Calculated properties

formula; space group; case; method; result
WTeMo2O12; #75; -1.5% biaxial strain in the (100) plane; r²SCAN; calculated band gap 1.1 eV
SnGeN2; #14; -; PBE0; calculated band gap 2.5 eV
Al6N5P; P3m1; +2% biaxial strain in the (0001) plane, other dimensions held; RPBE; near-Fermi-level density of states (DOS, window half-width ≈ 0.4 eV) 0.050 states/eV per atom
Mn3Ni2Ga7; #15; -; GGA-PBE; mean atomic volume 15 A^3/atom